Calculated properties

Formula & Symmetry & System & Functional & Remark & Result & experimental value \\
\hline
N4Si3 & - & (0001) surface slab, ≈7 Å thick, N → P substitution at the outermost N sites & DFT (PBEsol) & - & calculated smallest direct gap 1.722 eV & - \\
Li3Zn2SbO6 & C2/m & (010) surface, 4.6 Å film & SevenNet-l3i5 (machine-learned potential) & - & surface energy 0.94 J/m2 & - \\
AlB2-type YB2 & P6/mmm & (11-20) surface, 8.2 Å film & DFT (PBE) & doubtful: it includes the strain energy of another functional's geometry & surface energy 2.03 J/m2 & - \\
MgGa2O4 & I41/amd & Cu substituting for Mg, 1 in 4 & DFT (PBE) & - & calculated widest gap near the Fermi level 1.756 eV; calculated gap between filled and empty levels 0.000 eV & - \\
rhombohedral IrPd & R-3m & (11-20)-oriented surface, film 5.4 angstroms in thickness & DFT (PBEsol) & - & work function 5.17 eV & - \\
InBi & P4/nmm & (100) surface, 12.2 Å film & DFT (PBEsol) & doubtful & density of states within about 0.2 eV of the Fermi level 0.489 states/eV per atom & - \\
Ga2AlBN2P2 & Pm & - & WC & - & volume 13.6 Å³/atom & - \\
rhombohedral MgO2Zn & R-3m & (11-20)-oriented surface, film 9.1 angstroms in thickness & DFT (PBE) & - & ionization energy 4.87 eV & - \\
monoclinic MoReS4 & Pm & free-standing 2D crystal, 2-layer-thick film & r²SCAN+rVV10 & - & work function 4.58 eV & - \\
TiTaAlC & P-3m1 & (10-10) surface, 13.3 Å film & DFT (PBE) & - & density of states within about 0.2 eV of the Fermi level 0.545 states/eV per atom & - \\
rutile GeO2 & P42/mnm & (100) surface, 4.4 Å film & r2SCAN meta-GGA & - & electron affinity 5.77 eV & - \\
cubic PtSiV & F-43m & (110)-oriented surface, film 6.1 angstroms in thickness & DFT-LDA & - & density of states within about 0.2 eV of the Fermi level 0.904 states/eV per atom; spin polarisation near the Fermi level 7.17 %; largest spin moment on one atom 1.226 μB & - \\
Co3NiB2 & Fmm2 & - & revPBE & - & density of states within about 0.4 eV of the Fermi level 1.049 states/eV per atom; spin polarisation near the Fermi level -43.32 %; largest spin moment on one atom 0.840 μB & - \\
cubic BaF2 & Fm-3m & yttrium replacing barium, 1 out of 8 & DFT (PBEsol) & doubtful & net spin moment of the cell 0.111 μB; largest spin moment on one atom 0.002 μB & - \\
rock-salt PbTe & Fm-3m & (001) surface, 16.1 Å film & LAK & doubtful: it includes the strain energy of another functional's geometry & surface energy 0.18 J/m2 & - \\
wurtzite AlAs & - & (10-10)-oriented surface, film 10.4 angstroms in thickness & rev-vdW-DF2 & - & ionization energy 5.52 eV & AlAs (F-43m): ionisation energy 6 eV \\
PbSi3C4 & P3m1 & (11-20) surface, 8.1 Å film & DFT (PBEsol) & - & surface energy 1.24 J/m2 & - \\
Sc2Ta2Al3GaSi4 & C2 & - & DFT (PBEsol) & - & density of states within about 0.4 eV of the Fermi level 0.654 states/eV per atom & - \\
hexagonal B2Ru3Y & P6/mmm & neutral ruthenium vacancy, 36-atom host supercell & DFT (PBE) & - & density of states within about 0.4 eV of the Fermi level 0.639 states/eV per atom & - \\
rhombohedral Hg2SSe2TeZn2 & R3m & - & DFT-LDA & doubtful: the k-mesh, or the interpolation on it, may be too coarse & transverse speed of sound in a polycrystal 1.260 km/s; elastic Debye temperature 145.6 K & - \\
trigonal GeSSe & P3m1 & - & PBE+D3 & doubtful: the k-points may have missed a band edge, or a crossing of bands & calculated gap between filled and empty levels 0.087 eV & - \\
rhombohedral O8S2V & R3 & neutral oxygen vacancy (site 3 of 8), relative to the pure elements, supercell of 33 atoms & DFT (PBE) & - & defect formation energy 2.05 eV & - \\
Hf3TiTe8 & P2/m & - & optB88-vdW & doubtful: the average over energy may be far from the value at the Fermi level itself, and can even change the other way & density of states within about 0.4 eV of the Fermi level 0.318 states/eV per atom & - \\
monoclinic Cs2HfS3 & P21/m & - & DFT (PBEsol) & - & bulk modulus 34 GPa & - \\
CdZnSeTe & R3m & (11-20) surface, 8.6 Å film & r2SCAN meta-GGA & - & electron affinity 3.82 eV & - \\
InGa3N4 & Cm & - & r2SCAN meta-GGA & - & hole mass (harmonic mean over directions) 0.391 m_e & - \\
Sn7Si & P-43m & P substituting for Si, 1 in 4 & PET-OMat-S (machine-learned potential) & - & substitution energy 0.00 eV & - \\
orthorhombic PdPt3S4 & Fmmm & - & PET-OMat-S (machine-learned potential) & - & bulk modulus 106 GPa & - \\
monoclinic BiSbTe3 & P2/m & free-standing 2D crystal, 2-layer-thick film & PBE+D3(BJ) & - & calculated smallest direct gap 0.481 eV & - \\
MnFe & P4/mmm & - & PET-OMat-S (machine-learned potential) & - & energy of formation 0.00 eV/atom & - \\
HgTe & - & (110) film, about 12 Å thick, with Se for the outermost Te & DFT (PBE) & - & ionization energy 5.03 eV & - \\
orthorhombic O6Pb2SnZr & Pmm2 & - & DFT (PBEsol) & - & volume 14.1 Å³/atom & - \\